Crystal; Symmetry; Case; Method; Strain energy per atom [meV/atom]; Average in-plane stress (σ_xx + σ_yy)/2 (tensile > 0) [GPa]
YScAl2N4; C2/m; +1.2% (010) biaxial strain; r²SCAN; 3.566; 4.348